Calculated properties

[PET-OMat-S (machine-learned potential)] MnFeB₂ (010) (No. 38), thickness t = 7.2 Å: specific surface energy = 3.15 J/m^2
[BEEF-vdW] dihafnium sulfide (112̄0) (No. 194), thickness t = 10.0 Å (remark: doubtful: it includes the strain energy of another functional's geometry): specific surface energy = 1.92 J/m^2
[hybrid DFT (HSE06)] Fe4Co4PtNi (Amm2), (010) surface, 3.6 Å film (remark: doubtful: it includes the strain energy of another functional's geometry): specific surface energy = 1.93 J/m^2
[r²SCAN+SOC] SrCa₂Zn₂ (100) (No. 65), thickness t = 8.8 Å (remark: doubtful: it includes the strain energy of another functional's geometry): specific surface energy = 0.66 J/m^2
[DFT (r2SCAN)] LiMgPdSn (110) (No. 216), thickness t = 4.5 Å: specific surface energy = 0.87 J/m^2
[DFT (LDA)] Cd2ZnS2Te (P3m1), (11-20) surface, 10.4 Å film (remark: doubtful: it includes the strain energy of another functional's geometry): specific surface energy = 0.36 J/m^2
[HSEsol] Mg₂AuAg (110) (No. 225), thickness t = 11.5 Å (remark: doubtful: it includes the strain energy of another functional's geometry): specific surface energy = 1.02 J/m^2
[MACE-MPA-0 (machine-learned potential)] La₃PdGa₃Ge₂ (101̄0) (No. 189), thickness t = 12.5 Å: specific surface energy = 0.79 J/m^2
[DFT-PBEsol] ScAgZn2 (F-43m), (110) surface, 11.3 Å film: specific surface energy = 1.34 J/m^2
[DFT (r2SCAN)] NiHfAs₂ (100) (No. 129), thickness t = 3.8 Å: specific surface energy = 0.93 J/m^2
[MACE-MPA-0 (machine-learned potential)] Sc₃Ir₂Co (101̄0) (No. 164), thickness t = 11.6 Å: specific surface energy = 1.80 J/m^2
[DFT-PBEsol] AuSn (110) (No. 123), thickness t = 19.5 Å: specific surface energy = 0.53 J/m^2
[DFT-PBEsol] SrMgZn₂Si₂ (112̄0) (No. 164), thickness t = 4.2 Å: specific surface energy = 0.88 J/m^2
[BLYP] TiHfCN (110) (No. 123), thickness t = 8.8 Å (remark: doubtful: it includes the strain energy of another functional's geometry): specific surface energy = 1.08 J/m^2
[HISS] Sr₃Al₂Ge₂ (010) (No. 71), thickness t = 4.8 Å (remark: doubtful: it includes the strain energy of another functional's geometry): specific surface energy = 0.76 J/m^2
[DFT (r2SCAN)] Heusler ThAu₂In (110), thickness t = 5.0 Å: specific surface energy = 1.00 J/m^2
[AM05] Fe₄Pd₄Ni₅ (100) (No. 87), thickness t = 4.7 Å (remark: doubtful: it includes the strain energy of another functional's geometry): specific surface energy = 2.48 J/m^2
[DFT (LDA)] ordered Zr₀.₅Ti₀.₅O₂ (100) (No. 113), thickness t = 4.7 Å (remark: doubtful: it includes the strain energy of another functional's geometry): specific surface energy = 1.14 J/m^2
[DFT (r2SCAN)] NaAlI4 (I-4), (100) surface, 17.8 Å film: specific surface energy = 0.03 J/m^2
[PBEsol+U] V₂MoO₆ (001) (No. 136), thickness t = 16.5 Å (remark: doubtful: it includes the strain energy of another functional's geometry): specific surface energy = -0.69 J/m^2
[hybrid DFT (HSE06)] Au₂Bi₃ (0001) (No. 194), thickness t = 20.0 Å (remark: doubtful: it includes the strain energy of another functional's geometry): specific surface energy = 0.51 J/m^2
[PET-OMAD-S (machine-learned potential)] Ti₂MoCu (110) (No. 225), thickness t = 8.7 Å: specific surface energy = 2.15 J/m^2
[DFT (r2SCAN)] Ba2PbF6 (Immm), (001) surface, 12.8 Å film: specific surface energy = 0.51 J/m^2
[SevenNet-0 (machine-learned potential)] La₂MnNiO₆ (010) (No. 14), thickness t = 8.1 Å: specific surface energy = 1.04 J/m^2